{"formula": "TiNbO4", "sg": "Cmmm", "case": "+1.5% shear strain between [001] and [010]", "xc": "PBEsol", "mean nearest-neighbour (NN) spacing [Å]": 1.982, "smallest first-neighbour distance of titanium [Å]": 1.970, "longest Ti–neighbour distance in the first coordination sphere [Å]": 1.988}